Simulation summary

Ni4GeSn (space group P-6m2), at 7.5 GPa | r2SCAN+rVV10 | density of electronic states g(E) within roughly 0.2 eV on either side of the Fermi level: 0.564 states/eV per atom